First-principles data

TiRh₅ (No. 65)
functional: MACE-MPA-0 (machine-learned potential)
B_0: 248 GPa

NaAgSe (No. 216)
functional: DFT (PBEsol)
B_0: 44 GPa

MoMn2Si (Fm-3m)
functional: DFT (PBEsol)
B_0: 285 GPa

YSc₃S₄ (No. 221)
functional: r2SCAN meta-GGA
B_0: 103 GPa

BeCdZn₂Te₄ (No. 115)
functional: PET-OMat-S (machine-learned potential)
B_0: 43 GPa

GaAlBAs3 (Imm2)
functional: DFT (PBEsol)
B_0: 86 GPa

MgScPt2Ga2 (P-3m1)
functional: PET-MAD-S 1.6 (machine-learned potential)
B_0: 112 GPa

Hg₅SeTe₄ (No. 82)
functional: Stillinger-Weber (force field)
B_0: 44 GPa